Crystal; Space group; Case; Method; Remark; Result
Ni₆Pd; R3̄m; -; DFT-PBEsol; -; "density of states within about 0.2 eV of the Fermi level 1.658 states/eV per atom; spin polarisation near the Fermi level -78.11 %; shear modulus (Hill average) 99.85 GPa; Young's modulus (Hill average) 260.6 GPa; elastic constant C11 382.7 GPa; elastic constant C12 157.2 GPa"
N₄Ti₃Zr; I4/mmm; (1 0 0) facet, 4.3 Å thick film; r²SCAN+rVV10; doubtful; density of states within about 0.2 eV of the Fermi level 0.527 states/eV per atom
NbIr4Al5; P4/mmm; (110) surface, 4.2 Å film; DFT-r2SCAN; -; density of states within about 0.2 eV of the Fermi level 0.510 states/eV per atom
ZrNiGe; P63mc; (10-10) surface, 10.6 Å film; DFT-HSE06; -; density of states within about 0.2 eV of the Fermi level 0.269 states/eV per atom